Computed values

| formula | case | functional | remark | Voronoi spin population of the atom [electrons] |
|---|---|---|---|---|
| elemental silicon | substitutional Fe dopant, charge -1, spin 5/2, about Td symmetry, nucleus: Si with 4 Si at 2.35 to 2.36 Å, 7.7 Å from the atom with the most spin, mean of 12 alike | PBEsol on HSE06 geometries | not a gapped ground state in this method | 0.010 |